amorphous InGaZnO4 of low density (5.24 g/cm³), O atom (bonded to 2 Ga and 1 Zn; 2.76 Å from the defect) at an O vacancy holding one H (charge +1; as H on metal; the missing O was bonded to 1 Ga and 2 Zn; nearest metals Ga at 1.6 Å, Zn at 2.0 Å, Zn at 2.1 Å, Zn at 3.4 Å and Ga at 3.6 Å) by DFT (r2SCAN) (remark: such values missed their lab check; a learned potential made the glass) => ¹⁷O quadrupole coupling constant (C_Q) 5.35 MHz, quadrupolar asymmetry parameter ηQ 0.62